According to r²SCAN, orthorhombic F8NpSrTl2 in Pmmm has a cell volume per atom of 17.9 A^3/atom.